Calculated properties

At the r2SCAN+rVV10 level, Mo(CO)6 adsorbed on amorphous Si2N2O surface model with NH2, OH and NH groups at respective areal densities of 1.7, 3.4 and 3.4 nm⁻² (slab cell with a surface area of 1.18 nm²) (remark: one patch of a glass that a learned potential made; the slab has a lower form) shows a shortest O–Si distance between the molecule and the surface (O in the molecule, Si in the surface) of 3.17 Å and a sum of the Bader net atomic charges over the adsorbed molecule of -0.03 e.